First-principles data

r²SCAN ΔSCF on HSE06 geometries predicts that a Si atom (bonded to 3 O at 1.59 Å and 1 H at 1.64 Å; bonded to the added H; 5.7 Å into the amorphous SiO2 from the interface) at an O vacancy with added H (charge +1; 5.7 Å into the amorphous SiO2 from the interface) in a stack of a-SiO₂ on a-InGaZnO₄ (model 2) (remark: atoms' shifts narrowly missed their lab check; one small model of the interface; a final state kept from drawing electrons into an empty level; the frozen core made Si's shifts 12% too large in test molecules) has a core-level Si 2p binding-energy shift (relative to the same atom without the defect) of 1.52 eV. HSE06 ΔSCF predicts that a Si atom (bonded to 1 F at 1.58 Å, 2 O at 1.64 to 1.66 Å and 1 N at 1.76 Å; bonded to the added F; 2.4 Å into the amorphous Si4O5N2 from the interface) at an O vacancy with added F (charge -1; 2.1 Å into the amorphous Si4O5N2 from the interface) in a stack of Si₄O₅N₂/Si(001) stack (remark: atoms' shifts narrowly missed their lab check; one small model of the interface; the frozen core made Si's shifts 12% too large in test molecules) has a core-level Si 2p binding-energy shift (relative to the same atom without the defect) of -0.07 eV. r²SCAN ΔSCF on HSE06 geometries gives a Si atom (bonded to 1 H at 1.74 Å and 3 C at 1.81 to 1.86 Å; bonded to the added H; 1.4 Å into the 4H-SiC from the interface) at interstitial H (charge +1; 2.9 Å into the 4H-SiC from the interface) in a stack of SiO₂/4H-SiC(11̄00) (remark: atoms' shifts narrowly missed their lab check; one small model of the interface; a final state kept from drawing electrons into an empty level; the frozen core made Si's shifts 12% too large in test molecules) a core-level Si 2p binding-energy shift (relative to the same atom without the defect) of 1.35 eV. PBEsol ΔSCF on HSE06 geometries predicts that a Si atom (bonded to 3 O at 1.58 to 1.60 Å and 1 F at 1.68 Å; bonded to the added F; 2.0 Å into the amorphous SiO2 from the interface at the Ga face (0001) of GaN) at an O vacancy with added F (charge 0; spin moment 1 μB; 1.0 Å into the amorphous SiO2 from the interface at the Ga face (0001) of GaN) in a stack of SiO2 on the polar faces of GaN (remark: atoms' shifts narrowly missed their lab check; one small model of the interface; the mean of any spin-split line; the frozen core made Si's shifts 12% too large in test molecules) has a core-level Si 2p binding-energy shift (relative to the mean line inside the amorphous SiO2 without the defect) of 0.16 eV. r²SCAN ΔSCF on HSE06 geometries gives a Si atom (bonded to 3 O at 1.66 to 1.84 Å and 1 Hf at 2.80 Å; 1.3 Å from the defect's centre; 0.7 Å into the amorphous SiO2 from the SiO2/HfO2 interface nearest the channel's upper face) at an O vacancy (charge 0; 0.1 Å into the amorphous HfO2 from the SiO2/HfO2 interface nearest the channel's upper face) in a stack of HfO₂/SiO₂ bilayer on (001) silicon (remark: atoms' shifts narrowly missed their lab check; one small model of the interface; includes a wider rearrangement of the stack; atoms move off their sites; a final state kept from drawing electrons into an empty level; the frozen core made Si's shifts 12% too large in test molecules; includes this model's interface dipole) a core-level Si 2p binding-energy shift (relative to the mean line inside the Si without the defect) of 2.66 eV. r²SCAN ΔSCF on HSE06+D3(BJ) geometries predicts that a Si atom (bonded to 3 O at 1.61 to 1.63 Å and 1 Si at 2.42 Å; 1.4 Å from the defect's centre; 3.5 Å into the amorphous SiO2 from the interface) at an O vacancy (charge 0; 2.7 Å into the amorphous SiO2 from the interface) in a stack of SiO₂ (amorphous) on MoS₂ (monolayer) (remark: atoms' shifts narrowly missed their lab check; one small model of the interface; the frozen core made Si's shifts 12% too large in test molecules) has a core-level Si 2p binding-energy shift (relative to the mean line inside the amorphous SiO2 without the defect) of -0.66 eV. r²SCAN ΔSCF on HSE06 geometries gives a Si atom (bonded to 4 N at 1.68 to 1.85 Å; 2.4 Å from the defect's centre; 1.6 Å into the amorphous Si3N4 from the interface at the N face (000-1) of Al0.25Ga0.75N) at an N vacancy (charge +3; 0.8 Å into the Al0.25Ga0.75N from the interface at the N face (000-1) of Al0.25Ga0.75N) in a stack of Al₀.₂₅Ga₀.₇₅N/Si₃N₄ heterostructure formed on the polar surfaces of Al₀.₂₅Ga₀.₇₅N (remark: atoms' shifts narrowly missed their lab check; one small model of the interface; a final state kept from drawing electrons into an empty level; the frozen core made Si's shifts 12% too large in test molecules) a core-level Si 2p binding-energy shift (relative to the same atom without the defect) of 1.55 eV. PBEsol ΔSCF on HSE06 geometries predicts that a Si atom (bonded to 1 H at 1.49 Å, 2 Si at 2.35 Å and 1 Ge at 2.40 Å; bonded to the added H; 1.5 Å into the Si0.75Ge0.25 from the Si0.75Ge0.25/SiO2 interface at the channel's upper face) at a Si vacancy with added H (charge -1; 2.6 Å into the Si0.75Ge0.25 from the Si0.75Ge0.25/SiO2 interface at the channel's upper face) in a stack of Si₀.₇₅Ge₀.₂₅(001) channel strained to Si with HfO₂/SiO₂ as gate dielectric (remark: atoms' shifts narrowly missed their lab check; one small model of the interface; the alloy is an ordered stand-in; the frozen core made Si's shifts 12% too large in test molecules) has a core-level Si 2p binding-energy shift (relative to the same atom without the defect) of -0.29 eV, an initial-state part of the Si 2p shift (relative to the same atom without the defect) of -0.45 eV and a final-state (screening) part of the Si 2p shift (relative to the same atom without the defect) of 0.16 eV. HSE06 ΔSCF predicts that a Si atom (bonded to 1 H at 1.50 Å and 4 O at 1.68 to 1.76 Å; bonded to the added H; 3.3 Å into the amorphous SiO2 from the interface) at interstitial H (charge -1; 4.5 Å into the amorphous SiO2 from the interface) in a stack of SiO₂ on Si₀.₇₅Ge₀.₂₅(001) biaxially strained to the Si lattice constant (remark: atoms' shifts narrowly missed their lab check; one small model of the interface; the alloy is an ordered stand-in; the frozen core made Si's shifts 12% too large in test molecules) has a core-level Si 2p binding-energy shift (relative to the same atom without the defect) of -2.14 eV. HSE06 ΔSCF predicts that a Si atom (bonded to 3 O at 1.60 to 1.63 Å and 1 N at 1.80 Å; bonded to the added N; 1.3 Å into the amorphous SiO2 from the interface) at an O vacancy with added N (charge +2; spin moment 1 μB; 0.3 Å into the amorphous SiO2 from the interface) in a stack of m-HfO₂(001)/a-SiO₂ heterostructure (remark: atoms' shifts narrowly missed their lab check; one small model of the interface; the mean of any spin-split line; includes a wider rearrangement of the stack; atoms move off their sites; the frozen core made Si's shifts 12% too large in test molecules) has a core-level Si 2p binding-energy shift (relative to the same atom without the defect) of 0.70 eV. r²SCAN ΔSCF on HSE06 geometries gives a Si atom (bonded to 1 H at 1.47 Å and 3 Si at 2.32 to 2.33 Å; bonded to the added H; 2.1 Å into the Si from the interface) at a Si vacancy with added 3 H (charge -1; 3.3 Å into the Si from the interface) in a stack of SiO₂ on (001) silicon (model 3) (remark: atoms' shifts narrowly missed their lab check; one small model of the interface; the frozen core made Si's shifts 12% too large in test molecules) a core-level Si 2p binding-energy shift (relative to the same atom without the defect) of -0.39 eV. PBEsol ΔSCF on r²SCAN geometries predicts that the F(O)–La(Zr) complex in zircon-type ZrSiO₄ (charge 0, atom: Si with 3 O at 1.59 Å and 1 F at 1.65 Å, 1.7 Å from the defect) (remark: such values missed their lab check; the frozen core may make Si's shifts 10 to 20% too large) has a core-level Si 2p binding-energy shift (relative to the perfect crystal) of 0.88 eV. PBEsol ΔSCF on r²SCAN geometries gives the B(C)–Mg(Si) complex in 4H-SiC (4H polytype, charge -1, on the C site with 4 Si at 1.89 Å and the Si site with 4 C at 1.89 to 1.90 Å, atom: Si with 3 C at 1.87 to 1.91 Å and 1 B at 1.92 Å, 1.9 Å from the defect) (remark: such values missed their lab check; the frozen core may make Si's shifts 10 to 20% too large) a core-level Si 2p binding-energy shift (relative to the same site in the perfect crystal) of -0.80 eV and a core-level Si 2p binding-energy shift (relative to the mean over Si's sites in the perfect crystal) of -0.82 eV. PBEsol ΔSCF on HSE06 geometries gives a Si atom (bonded to 3 O at 1.60 to 1.63 Å and 1 Si at 2.38 Å; 1.4 Å from the defect's centre; 4.9 Å into the amorphous SiO2 from the interface) at an O vacancy (charge 0; 5.7 Å into the amorphous SiO2 from the interface) in a stack of o-Hf₀.₅Zr₀.₅O₂(100)/a-SiO₂ heterostructure (remark: atoms' shifts narrowly missed their lab check; one small model of the interface; the alloy is an ordered stand-in; the frozen core made Si's shifts 12% too large in test molecules) a core-level Si 2p binding-energy shift (relative to the same atom without the defect) of -0.73 eV, an initial-state part of the Si 2p shift (relative to the same atom without the defect) of -0.31 eV and a final-state (screening) part of the Si 2p shift (relative to the same atom without the defect) of -0.42 eV. PBEsol ΔSCF on HSE06 geometries predicts that a Si atom (bonded to 1 H at 1.56 Å and 3 Si at 2.30 to 2.37 Å; bonded to the added H; 2.7 Å into the Si from the interface) at interstitial H (charge +1; 2.2 Å into the Si from the interface) in a stack of Si₃N₄/Si(001) stack (remark: atoms' shifts narrowly missed their lab check; one small model of the interface; the frozen core made Si's shifts 12% too large in test molecules) has a core-level Si 2p binding-energy shift (relative to the same atom without the defect) of 0.87 eV, an initial-state part of the Si 2p shift (relative to the same atom without the defect) of 0.79 eV and a final-state (screening) part of the Si 2p shift (relative to the same atom without the defect) of 0.08 eV. r²SCAN ΔSCF on HSE06 geometries predicts that a Si atom (bonded to 3 O at 1.63 to 1.66 Å and 1 Si at 2.56 Å; 1.4 Å from the defect's centre; 3.2 Å into the amorphous SiO2 from the interface) at an O vacancy (charge 0; 2.2 Å into the amorphous SiO2 from the interface) in a stack of SiO₂ on Si₀.₅Ge₀.₅(001) biaxially strained to the Si lattice constant (remark: atoms' shifts narrowly missed their lab check; one small model of the interface; the alloy is an ordered stand-in; the frozen core made Si's shifts 12% too large in test molecules; includes this model's interface dipole) has a core-level Si 2p binding-energy shift (relative to the mean line inside the Si0.5Ge0.5 without the defect) of 3.74 eV.